tetragonal O5WZr in I4mm, #107 / PBEsol / atomic volume 20 A^3/atom
trigonal AsNaSeTe in P3m1, #156 / PET-OMat-S (machine-learned potential) / elastic tensor component C11 27.14 GPa / elastic tensor component C12 37.67 GPa / elastic tensor component C13 12.47 GPa / elastic tensor component C33 33.29 GPa / elastic tensor component C44 2.10 GPa